Calculated properties

Calculations on SrGeS3 (C2/m) with r2SCAN+rVV10 and r2SCAN yield a frequency ω of the strongest infrared-active mode of 443 cm^-1, an I_IR of the strongest band of 450 km/mol, an IR intensity summed over all modes of 1591 km/mol and a highest LO frequency of the IR-active modes of 483 cm^-1.
With r2SCAN+rVV10 and r2SCAN, we obtain for Ba5P4 (Cmce) a frequency ω of the strongest infrared-active mode of 159 cm^-1, an I_IR of the strongest band of 1299 km/mol, an IR intensity summed over all modes of 4407 km/mol and a highest LO frequency of the IR-active modes of 250 cm^-1.